Calculations on Rb4HfS4 in I-42m with HSE06 yield a computed band gap of 3.31 eV. Calculations on La3Ni2S6 in I4/mmm (biaxially strained by +2.4% in the (001) plane) with HSE06 yield a computed band gap of 0.00 eV. Calculations on ordered GeS0.5Te0.5 in I-42d with HSE06 yield a computed band gap of 0.00 eV. With HSE06, we obtain for Ag2AlF5 in Immm a computed band gap of 3.46 eV. With HSE06, we obtain for AlCu11 in C2/m a computed band gap of 0.00 eV. Calculations on Ga4AlN3As2 in Cm with HLE17 yield a computed band gap of 0.00 eV. Calculations on Sc3RuGa3Ge2 in P-62m with LDA yield a computed band gap of 0.00 eV. With OFR2, we obtain for Ta2Al3Ti2 in R-3m a computed band gap of 0.00 eV.